Simulation summary

With HSE06-D3(BJ)//r2SCAN+rVV10, we obtain for the etch step (*NH)(*O)SiF2 + HF(g) → (*O)SiF3···*NH2 (HF adding across the Si-N back bond; once the site has reacted with 1 HF) on amorphous Si2N2O with 1.7 NH2, 3.4 OH and 3.4 NH per nm² (at the Si that starts bonded to F at 1.58, F at 1.60, O at 1.62 and N at 1.68 Å, 1.18 nm² cell) (remark: one patch of a glass that a learned potential made; one site of one small amorphous model; the surface is metastable, as it has a lower form) a computed thin-slab energy gap before the reaction step, taking surface states into account of 5.14 eV, a highest occupied level of the slab relative to the vacuum level before reaction of -6.16 eV, a lowest unoccupied orbital energy of the initial slab on the absolute vacuum scale of -1.03 eV and a computed gap between the highest occupied and lowest unoccupied levels of the thin slab at the TS, including surface states of 5.28 eV.
With ωB97M-V//ωB97X-D3(BJ), we obtain for Cl atom elimination from Hf(GeH₃)Cl₃ upon gas-phase electron capture to leave the Hf(GeH₃)Cl₂⁻ anion (remark: not checked against measurements; a ground state's spin is unsure; spin-contaminated) a thermochemical threshold E_th(0 K) of 4.00 eV.
With ωB97X-D3(BJ), we obtain for gaseous SrI2 (name: strontium diiodide) a harmonic vibrational frequency of mode 2 of 4 (ascending order) of 21 cm⁻¹, a harmonic vibrational frequency of mode 3 of 4 (ascending order) of 130 cm⁻¹ and a harmonic vibrational frequency of mode 4 of 4 (ascending order) of 237 cm⁻¹.
Calculations on an O atom (bonded to 2 In and 1 Ga; 3.20 Å from the defect) at interstitial H (charge -1; as H on metal; nearest metals Ga at 1.6 Å, In at 2.5 Å, Zn at 3.3 Å, Zn at 3.3 Å and In at 3.3 Å) in a-InGaZnO (In:Ga:Zn = 2:2:1) with LAK on r2SCAN geometries (remark: such values missed their lab check; a learned potential made the glass; usually not the lowest form at this charge) yield a ¹⁷O quadrupolar coupling constant C_Q of 5.58 MHz.
With r2SCAN+rVV10//rev-vdW-DF2, we obtain for the reaction 2 TaBr5(g) + 13/2 [AlH(CH3)2]2(g) → Ta2Al(s) + 5 Al(CH3)3(g) + 4 Al(CH3)2Br(g) + 3 Al(CH3)Br2(g) + 13/2 H2(g) (remark: this method missed its lab check, putting depositions too far uphill) an electronic reaction energy ΔE_r of 0.45 eV, a Gibbs reaction energy at 200 °C, all gases at 1 bar each of -7.20 eV, a Gibbs reaction energy at 300 °C, all gases at 1 bar each of -8.68 eV and a Gibbs reaction energy at 400 °C, all gases at 1 bar each of -10.16 eV.
With HSE06 on r2SCAN geometries, we obtain for a Zn atom (bonded to 5 O at 2.03 to 2.13 Å) in a-InGaZnO (In:Ga:Zn = 4:2:3) (quenched, defect-free, sample ID 2) (remark: such values missed their lab check; a learned potential made the glass) a ⁶⁷Zn NMR quadrupolar coupling parameter C_Q of 6.2 MHz.
With ωB97X-D3(BJ), we obtain for gaseous InMe(vinyl) (name: methyl(vinyl)indium) a zero point energy (ZPE) of 2.076 eV.
With HSE06 on r2SCAN geometries, we obtain for an In atom (neighbours O at 2.06, 2.09, 2.13, 2.18 and 2.27 Å; nearest metal Ga at 2.95 Å; 5.28 Å from the defect) at an O vacancy holding one H (charge 0; as H on metal; the missing O was bonded to 2 In and 1 Zn; nearest metals In at 1.9 Å, In at 2.2 Å, Zn at 2.4 Å, Ga at 3.4 Å and Ga at 3.6 Å) in amorphous form of InGaZnO₄ (remark: not checked against measurements; a learned potential made the glass; it may ionize in a larger cell; this method's Ga and In couplings were 30 to 70% too small in two measured radicals; the isotropic part lacks core polarization; this form is never the stable one in HSE06) an A_iso(¹¹⁵In) of 80.0 MHz, a principal ¹¹⁵In hyperfine coupling constant of least magnitude of 78.0 MHz, a ¹¹⁵In A-tensor principal value (middle by absolute value) of 79.0 MHz and a largest-magnitude principal value of the ¹¹⁵In hyperfine tensor of 83.0 MHz.
With HISS, we obtain for a P substitutional on O in baddeleyite-type HfO₂ (O site type: 3 × Hf at mean 2.08 Å, spin polarization 1 μB at q = 0 and 0 μB at q = -1) (remark: one charge is never the lowest (negative U); such values missed their lab check) a luminescence band width at 0 K for capture of an electron by the defect with charge 0 of 0.53 eV.
Calculations on a TiO₂/SiO₂ superlattice (rutile phase, (110) stacking) (2 and 1 cation planes in turn, stress-free, space group Cmcm) with HSE06 on r2SCAN+rVV10 geometries (remark: not checked against measurements; functionals give different space groups; one mode may be slightly unstable) yield a computed VBM–CBM gap of 2.99 eV.
Calculations on P6_3mc ZnO ((0001)-oriented film, -2% biaxial strain) with PBEsol (remark: not checked against measurements) yield a piezoelectric coupling coefficient k_t^2 of 4.3 %.
With BEEF-vdW on rescaled rev-vdW-DF2 geometries, we obtain for outdiffusion of hydrogen at the IrSi(011) surface with Si termination (axes b < a < c, 1.3 H atoms/nm², from its most stable site 2.15 to 4.3 Å deep to that up to 2.15 Å deep) (remark: not checked against measurements; a whole plane shifted sideways, so it may depend on the slab's size) an overall classical barrier height (ZPE excluded) of 0.35 eV.
With r2SCAN-D4//ωB97X-D3(BJ), we obtain for the gas-phase dissociative ionization e⁻ + Ga(allyl)2 → Ga(allyl) + allyl⁺ + 2 e⁻ (remark: not checked against measurements) a thermochemical threshold E_th(0 K) of 8.82 eV.
With HSE06, we obtain for N in an interstitial position in baddeleyite (O₂Zr) (charge 0, spin 1/2, about C1 symmetry, nucleus: N with 1 O at 1.38 Å and 3 Zr at 2.20 to 2.74 Å, part of the defect and with the most spin) (remark: this charge is never the stable one) a smallest-magnitude principal value of the ¹⁴N hyperfine tensor of -11.5 MHz, a ¹⁴N HFC principal value A_ii (second largest in magnitude) of -14.8 MHz, a principal ¹⁴N hyperfine coupling constant of largest magnitude of 98.2 MHz and a core-polarization contribution to the ¹⁴N isotropic hyperfine coupling constant of -37.4 MHz.
Calculations on an O atom (bonded to 1 Ga and 2 Zn at 1.81 to 1.96 Å) in amorphous In-Ga-Zn oxide (In:Ga:Zn = 1:3:2) (defect-free, quenched sample 3) with LAK on r2SCAN geometries (remark: such values missed their lab check; a learned potential made the glass; the sign means little, as η is near 1) yield a ¹⁷O quadrupolar coupling constant C_Q of -3.36 MHz.
With HSE06 ΔSCF on r2SCAN+rVV10 geometries, we obtain for a C atom (in C2H2F3O2; bonded to 3 F and C) of reacted CF3COOH (turned into C2H2F3O2 (with H from the slab, on Si)) on Si₀.₅Ge₀.₅(100)-(2×1) slab whose dimer atoms each carry one H (coverage = 0.82/nm2) (remark: not checked against measurements; one random arrangement of the alloy; other products may be lower) a C 1s binding energy minus that of C bonded to 3 F and C in gaseous CF₃COOH of -2.12 eV.